Simulation summary

DFT (PBEsol) predicts that the band of the Si-O stretch of OH bonded to Si (the lower in wavenumber of 2 such; one mode per cell) at the reacting site before the step O-Hf(C5H5)(NMe2)2* → O-HfH(C5H5)(NMe2)* + MeN=CH2 (earlier: HfCp(NMe2)3 binds at O-H and loses NMe2 as HNMe2) on α-cristobalite SiO2(101) with 4.9 single silanols per nm² (1.6 nm² cell) (remark: not checked against measurements) has an infrared intensity (per cell, field normal to the surface) of 33 km/mol. PBEsol on HSE06 geometries predicts that a tantalum–lutetium defect pair (TaHf–LuHf) in monoclinic HfO₂ (P2₁/c) (charge +1, spin 1/2, about C1 symmetry, nucleus: Hf with 7 O at 2.03 to 2.29 Å, 2.14 Å from the atom with the most spin) (remark: the isotropic part lacks core polarization) has an isotropic ¹⁷⁷Hf hyperfine coupling a of -12.4 MHz and an axial ¹⁷⁷Hf hyperfine coupling b (A∥ = a + 2b) of -0.40 MHz. rev-vdW-DF2 predicts that the band of the Ge-Si stretch of SiH bonded to two Cl and Ge (one mode per cell) at the reacting site after the step SiH2Cl2(g) → SiHCl2* + H* (at two bonded surface atoms (bare Ge and bare Ge)) on H/Si(110) (H-capped everywhere but the reacting site) (1.3 nm² per periodic cell) (remark: the product may have lower forms) has a mean length of the stretching bonds of 2.415 Å. DD-r²SCAN predicts that a substitutional copper impurity at the tin site (CuSn) in rutile SnO₂ (total magnetic moment 3 μB for q = 0 and 2 μB for q = -1) (remark: the spin is unsure; the carrier changes its orbital on the way; such barriers missed their lab check, and real ones can be far lower) has a classical capture barrier from the configuration-coordinate curves (electron capture at charge 0) of 0.41 eV, a Marcus capture barrier (electron capture at charge 0) of 0.42 eV and a Marcus capture barrier (hole capture at charge -1) of 0.02 eV. r²SCAN on r²SCAN+rVV10 geometries gives an Al atom (in C2H6Al; bonded to 2 C, and to 2 O of the surface) of reacted AlMe3 (split into C2H6Al (on Al and O) and CH3 (on Al)) on hydroxylated (11̄02)-oriented α-Al₂O₃ slab with 4.1 singly coordinated and 4.1 bridging OH groups per nm² (adsorbed at a surface density of 0.82 × 10¹⁴ per cm²) (remark: other products may be lower) a Bader charge of Al (ground state) of 2.38 e, a Bader charge of Al (with the core hole, counting its charge) of 2.57 e and an adsorbate's gain of Bader electrons with the core hole (which overstates the charge transfer) of 0.29. r²SCAN ΔSCF gives a vacancy–phosphorus defect pair (VO–PSi) in hafnon (HfSiO₄) (charge -3, atom: Hf with 7 O at 2.15 to 2.44 Å and 1 P at 2.42 Å, 2.4 Å from the defect) (remark: such values missed their lab check, which had only other elements; the frozen core may make Hf's shifts 10 to 20% too large) a core-level Hf 4f binding-energy shift (relative to the perfect crystal) of -2.32 eV, an initial-state part of the Hf 4f shift (relative to the perfect crystal) of -1.62 eV and a final-state (screening) part of the Hf 4f shift (relative to the perfect crystal) of -0.70 eV. transition-state theory on HSE06-D3(BJ)//r²SCAN+rVV10 with a ωB97M-V cluster correction gives the reaction SiH2Cl2(g) → SiH2Cl* + Cl* (dissociative adsorption; SiH2Cl goes to the Ge atom and Cl to the B atom) at the two atoms of one dimer (bare Ge and bare B) on otherwise H-covered Ge(001)-2×1 (2.56 nm² cell) (remark: r2SCAN+rVV10 missed its lab check on barriers) a log10 of the rate of crossing the barrier in s⁻¹ (from the gas at 1 Torr, per free site, 300 °C) of -0.5, a log10 of the rate of crossing the barrier in s⁻¹ (from the gas at 1 Torr, per free site, 400 °C) of -0.3, a log10 of the rate of crossing the barrier in s⁻¹ (from the gas at 1 Torr, per free site, 500 °C) of 0.0, a log10 of the rate constant of crossing the barrier in s⁻¹ (from the adsorbed state, 300 °C) of 6.2, a log10 of the rate constant of crossing the barrier in s⁻¹ (from the adsorbed state, 400 °C) of 7.0 and a log10 of the rate constant of crossing the barrier in s⁻¹ (from the adsorbed state, 500 °C) of 7.6. DFT (r2SCAN) gives a Ga vacancy near the interface of Al2O3 on GaN(0001) (0.8 Å into the GaN from interface 1, the Ga face, (0001), of GaN against Al2O3) (remark: one site in one model; a metastable level in HSE06; includes a wider rearrangement of the stack; the same calculation in HSE06 missed its lab check) a transition level above valence band of GaN (-1/-2) of 1.20 eV. RPBE on r²SCAN geometries gives a substitutional platinum impurity at the titanium site (PtTi) in hexagonal Ti₂AlN (titanium aluminum nitride) (P6₃/mmc) (remark: not checked against measurements) a solution energy (against bulk Pt and bulk Ti) of 1.73 eV. DFT (PBEsol) predicts that boron at the coincidence interface of copper (111) with silicon-terminated 3C-SiC(111) (area per solute 0.72 nm², supercell with 13:9 surface cells, rotation angle 13.9°, in-plane strains in SiC of -1.4% and -1.4%) (remark: not checked against measurements; an idealized interface, with no sites tried inside the SiC) has a segregation energy from an interstitial site in bulk Cu (negative if bound) (most stable site) of -1.01 eV. r²SCAN+rVV10//rev-vdW-DF2 gives SiH3SiH2 adsorbed on Ru(0001) precovered with 5.9 Cl per nm² (1.02 nm² cell) (remark: the same calculation in rev-vdW-DF2 missed its lab check on clean surfaces; an adsorbate has partly split) a formation energy (against SiH4(g) and H2(g)) of -3.15 eV. LAK ΔSCF on r²SCAN geometries predicts that a Ga atom (neighbours O at 1.79, 1.80, 1.85 and 1.87 Å; nearest metal Zn at 3.21 Å; 2.52 Å from the defect) at interstitial H (charge +1; as a hydroxyl; nearest metals Zn at 2.5 Å, Ga at 2.5 Å, Zn at 2.6 Å, Zn at 2.9 Å and Zn at 3.1 Å) in amorphous Ga-Zn oxide (Ga:Zn = 1:2) (remark: not checked against measurements; a learned potential made the glass; without the cell's charged background, about 0.2 eV higher per unit of positive charge) has a core-level Ga 2p binding-energy shift (relative to its element's mean in the defect-free film) of 0.09 eV. hybrid DFT (HSE06) predicts that iron-doped wurtzite AlN (25% of cation sites) (fully relaxed, single Al₃₆Fe₁₂N₄₈ SQS, single domain) (remark: not checked against measurements; an electronic state is unsure) has a piezoelectric constant e33 of 1.39 C/m², a piezoelectric constant e31 of -0.53 C/m², a piezoelectric constant e15 of -0.24 C/m² and a piezoelectric constant e31,f of a clamped film of -1.03 C/m². hybrid DFT (HSE06) gives a magnesium–cadmium defect pair (MgGa–CdGa) in zinc-blende GaP (F4̄3m) (lowest-energy configuration for each charge state) (remark: not checked against measurements) a relaxation volume (charge -1, Fermi level at the valence band top) of 16.0 Å³, a relaxation volume (charge -1, Fermi level at the conduction band bottom) of 19.2 Å³, a slope of the formation energy with tensile biaxial strain in the (001) plane (charge -1, Fermi level at the valence band top, minimum over orientations) of -124 meV/%, a slope of the formation energy with tensile biaxial strain in the (001) plane (charge -1, Fermi level at the valence band top, maximum over orientations) of -52 meV/%, a slope of the formation energy with tensile strain under uniaxial stress along [110] (charge -1, Fermi level at the valence band top, minimum over orientations) of -70 meV/% and a slope of the formation energy with tensile strain under uniaxial stress along [110] (charge -1, Fermi level at the valence band top, maximum over orientations) of 19 meV/%. hybrid DFT (HSE06) gives a substitutional rhodium impurity at the silicon site (RhSi) in 3C-SiC (F4̄3m) (3C polytype, charge -1, spin 1, about Cs symmetry, nucleus: C with 3 Si at 1.84 to 1.87 Å and 1 Rh at 2.02 Å, 2.02 Å from the atom with the most spin, the lower in isotropic coupling's size of 2 such) (remark: the ground state is unsure) a principal ¹³C hyperfine value (smallest in size) of -1.36 MHz, a principal ¹³C hyperfine value (middle in size) of -3.99 MHz, a principal ¹³C hyperfine value (largest in size) of 9.81 MHz and a core-polarization part of the isotropic ¹³C hyperfine coupling of -4.82 MHz. r²SCAN with half a core hole gives an O atom (neighbours Ga at 1.83 Å (which has 4 O), Zn at 1.97 Å (4 O), In at 2.08 Å (4 O)) in amorphous multicomponent oxide with In, Ga and Zn cations in a mole ratio of 1:3:2 (undefected host, quenched structure no. 7, broadening width 1 eV, energies corrected to reproduce the experimental peak in ZnO) (remark: not checked against measurements; a learned potential made the glass) a peak cross-section of the O K-edge absorption (1st of 3 peaks) of 0.68 Mb, a peak cross-section of the O K-edge absorption (2nd of 3 peaks) of 1.40 Mb and a peak cross-section of the O K-edge absorption (3rd of 3 peaks) of 0.46 Mb. LAK on r²SCAN geometries gives an O atom (bonded to 3 Ga; 3.22 Å from the defect) at an O vacancy (charge 0; the missing O was bonded to 3 Ga; nearest metals Ga at 1.6 Å, Ga at 1.7 Å, Zn at 3.4 Å, Zn at 3.4 Å and Ga at 3.5 Å) in non-crystalline Ga-Zn oxide of metal composition Ga:Zn = 2:1 (remark: such values missed their lab check; a learned potential made the glass; includes a lasting rearrangement of the glass) a quadrupole coupling C_Q of ¹⁷O of 5.59 MHz. r²SCAN molecular dynamics gives a recoiling N atom in BN (hexagonal BN structure, bonded to 3 B, 192-atom cell at 0 K, at r2SCAN+rVV10's lattice, kicked about 3° off [-1010], 3° from pointing at a bonded neighbour, on a line that passes 0.1 Å from the B atom 1.4 Å ahead, one trajectory after a recoil of 88.7 eV) a potential energy over the perfect crystal's (at 291.76 fs) of 22.97 eV. r²SCAN ΔSCF gives a titanium–carbon defect pair (TiMo–CS) in molybdenite (MoS₂) (P6₃/mmc) (2H polytype, at the measured lattice, charge 0, atom: S with 1 C at 2.01 Å, 2 Mo at 2.42 Å and 1 Ti at 2.43 Å, 2.0 Å from the defect) (remark: such values missed their lab check, which had only other elements; less sure, as charge may have moved towards the hole) a core-level S 2p binding-energy shift (relative to the perfect crystal) of 0.55 eV and a final-state (screening) part of the S 2p shift (relative to the perfect crystal) of -0.02 eV. binary-encounter-Bethe (BEB) theory on G0W0 levels//ωB97X-D3(BJ) gives gaseous SiCl2(NCO) (name: dichloro(isocyanato)silicon) (remark: not checked against measurements) an electron-impact ionization rate coefficient (Maxwellian electrons, kT = 2 eV) of 2.5e-16 m³/s, an electron-impact ionization rate coefficient (Maxwellian electrons, kT = 3 eV) of 2.3e-15 m³/s, an electron-impact ionization rate coefficient (Maxwellian electrons, kT = 5 eV) of 1.6e-14 m³/s and an electron-impact ionization rate coefficient (Maxwellian electrons, kT = 10 eV) of 9e-14 m³/s. DFT (PBEsol) predicts that the band of the wag of NH2 bonded to Hf and Si (the lower in wavenumber of 2 such; one mode per cell) at the reacting site after the step N-HfCl2(NH2)* + NH3 → N-HfCl(NH2)2* + HCl (earlier: HfCl4 binds at N-H and loses Cl as HCl, then NH3 replaces the grafted group's Cl with NH2, releasing HCl) on NH₂/NH-terminated β-Si₃N₄(0001) (6.0 NH₂ nm⁻², 6.0 NH nm⁻²) (1.5 nm² per periodic cell) (remark: such values missed their lab check in r2SCAN+rVV10; the product may have lower forms) has a harmonic wavenumber of 816 cm-1. DFT (r2SCAN) predicts that Sr,W-codoped polar orthorhombic Hf₀.₅Zr₀.₅O₂ (Pca2₁) with 3.12% Sr and 3.12% W on the cation sites (stress-free, one Hf₁₅Zr₁₅SrWO₆₄ SQS, homogeneous ferroelectric reversal along the tetragonal-mediated path) (remark: not checked against measurements; probably an upper bound) has a switching barrier of 43.5 meV per formula unit. rev-vdW-DF2 gives the reaction Si₃H₈* + Br* → SiH₃SiH₂SiH₂* + HBr* on Si-terminated NbSi₂(101̄2) precovered with 6.5 Br per nm² (slab cell with a surface area of 1.53 nm²) (remark: this method missed its lab check on clean surfaces' barriers; the surface itself rearranges; the layer rearranges into a higher form than its reference, and a lower one may exist; only an estimate, as no saddle converged; it binds differently on the clean surface; the clean surface's value is doubtful) an energy of the transition state less that on the clean surface, both relative to the gas of 2.52 eV. HSE06-D3(BJ)//r²SCAN+rVV10 gives the reaction GaH* + Cl* + H2(g) → GaH2* + HCl(g) at a top Ga atom (originally bonded to 3 N and 2 Cl) on 3/4-ML Cl-covered GaN(0001) (ML = one Cl per top Ga) (1.05 nm² slab cell) (remark: not checked against measurements; a state may be metastable; the polar slab has an unscreened field) a reaction energy of the ligand's uptake of 4.12 eV.